Computed values

Within r2SCAN+rVV10, Hf2Zr3P2Te4 in R-3m is found to have a R(450 nm) of 46 %, a R(550 nm) of 45 %, a R(633 nm) of 46 % and a R(650 nm) of 47 %.
Within r²SCAN, C2 Hf2 Zr1 in R-3m is found to have an elastic stiffness C11 of 372 GPa, an elastic stiffness C12 of 83.0 GPa, an elastic stiffness C13 of 62.3 GPa, an elastic stiffness C33 of 319 GPa, an elastic stiffness C44 of 29.2 GPa and an elastic stiffness C14 of -32.0 GPa.
C₂₆H₃₂N₂O₁₃ in C2 was studied in r2SCAN+rVV10, where its volume per atom equals 9 Å³/atom.
Within r2SCAN+rVV10, Cs2AuBr7 in I4/mmm is found to have a mean Bader effective charge Q_B of Cs of 0.88 e, a mean Bader effective charge Q_B of Au of 0.50 e and a mean Bader effective charge Q_B of Br of -0.32 e.